Computed values

Formula  System  Functional  Remark  Result
S substituting for Si at the coincidence interface of tetragonal MoSi2(110) with Ru(0001)  one solute per 1.24 nm² of interface, lattice-matched at 7:19 surface cells with a 4.2° twist, mismatch strain of 1.6% and 1.3% taken up by Ru  r2SCAN meta-GGA  this method missed its lab check; an idealized interface, with no sites tried inside the Ru; the conductor would break within itself first  Rice-Wang change in the work of separation per solute atom (negative if embrittling) (solute on the Ru fracture surface) -1.94 eV; change in the work of separation per area (solute on the Ru fracture surface) -0.25 J/m²
Cu substituting for Co at the coincidence interface of Si-terminated CoSi2(111) with Ti(0001)  one solute per 0.86 nm² of interface, lattice-matched at 7:12 surface cells with a 10.9° twist, mismatch strain of -2.2% and -2.2% taken up by Ti  r2SCAN meta-GGA  this method missed its lab check; an idealized interface, with no sites tried inside the Ti; the partner has distorted; the fracture surfaces are metastable; the host has moments that may be an artifact; the interface was relaxed in a higher electronic state; the conductor would break within itself first  Rice-Wang change in the work of separation per solute atom (negative if embrittling) (solute on the Ti fracture surface) 0.72 eV; change in the work of separation per area (solute on the Ti fracture surface) 0.13 J/m²
Cl_Co substitutional defect at the coincidence-site interface of CoAl(110) and cubic (3C) SiC(111) with Si termination  areal solute density 1/0.90 nm⁻², commensurate 8:11 surface cells, θ = 12.4°, ε(SiC) = 3.1%, -3.3%  GGA-PBEsol  the same calculation in r2SCAN missed its lab check; an idealized interface, with no sites tried inside the SiC; the host has moments that may be an artifact; the interface was relaxed in a higher electronic state; includes a transfer of charge that parted faces wouldn't have  Rice-Wang change in the work of separation per solute atom (negative if embrittling) (solute on the SiC fracture surface) -3.56 eV
fcc Cu Σ9 (114)[1-10] symmetrical tilt grain boundary with Ti impurity  Γ = 1/1.08 atoms/nm²  GGA-PBEsol  only its sign in r2SCAN was checked against measurements  Rice-Wang change in the work of separation per solute atom (negative if embrittling) (solute at its most stable site on either fracture surface) 0.25 eV
interstitial N at the coincidence interface of Al3Sc(111) with N-terminated WC-type TaN(0001)  areal solute density 1/0.87 nm⁻², commensurate 1:4 surface cells, θ = 0°, ε(TaN) = -1.6%, -1.6%  r2SCAN meta-GGA  this method missed its lab check; an idealized interface, with no sites tried inside the TaN; the conductor would break within itself first; the fracture surfaces are metastable  Rice-Wang change in the work of separation per solute atom (negative if embrittling) (solute on the Al3Sc fracture surface) -0.40 eV; change in the work of separation per area (solute on the Al3Sc fracture surface) -0.07 J/m²
Mn substituting for Ru at the metastable form of the coincidence interface of RuAl(110) with O-terminated α-quartz SiO2(0001)  areal solute density 1/1.26 nm⁻², commensurate 10:6 surface cells, θ = 0°, ε(SiO2) = 1.1%, -1%  GGA-PBEsol  the same calculation in r2SCAN missed its lab check; an idealized interface, with no sites tried inside the SiO2; the partner has distorted; the clean interface may be only metastable; the interface was relaxed in a higher electronic state; the conductor would break within itself first; the fracture surfaces are metastable; the bare oxygen-rich face may have a lower form  Rice-Wang change in the work of separation per solute atom (negative if embrittling) (solute on the RuAl fracture surface) 0.13 eV
fcc Ir symmetric tilt Σ5 (210)/[001] GB with Ru solute  Γ = 1/0.83 atoms/nm²  RPBE  only its sign in r2SCAN was checked against measurements; the fracture surfaces are metastable  Rice-Wang change in the work of separation per solute atom (negative if embrittling) (solute at its most stable site on either fracture surface) -0.03 eV
W at the (21-31) twin boundary in hcp Ru  one solute atom per 0.93 nm²  GGA-PBEsol  only its sign in r2SCAN was checked against measurements  Rice-Wang change in the work of separation per solute atom (negative if embrittling) (solute at its most stable site on either fracture surface) -0.09 eV